Calculated properties

Within harmonic transition-state theory on RPBE//rev-vdW-DF2, *CH<sub>3</sub>CHC(O)CHC + *O → *CH<sub>3</sub>CC(O)CHC + *OH on Ru(0001) is found to have a log10 of the forward rate constant in s⁻¹ (200 °C, per site at unit coverages) of -4.5, a log10 of the forward rate constant in s⁻¹ (300 °C, per site at unit coverages) of -1.3, a log10 of the forward rate constant in s⁻¹ (400 °C, per site at unit coverages) of 0.9 and a log10 of the backward rate constant in s⁻¹ (300 °C, per site at unit coverages) of 3.8.
Within harmonic transition-state theory on RPBE//rev-vdW-DF2, the reaction MoHCp(CO)3* + O* → MoH(CO)3* + cyclo[CH(O)CHCHCHCH]* on Mo(110) (remark: only an estimate, as no saddle converged) is found to have a log10 of the forward rate constant in s⁻¹ (200 °C, per site at unit coverages) of -24.5, a log10 of the forward rate constant in s⁻¹ (300 °C, per site at unit coverages) of -17.9, a log10 of the forward rate constant in s⁻¹ (400 °C, per site at unit coverages) of -13.3 and a log10 of the backward rate constant in s⁻¹ (300 °C, per site at unit coverages) of -3.5.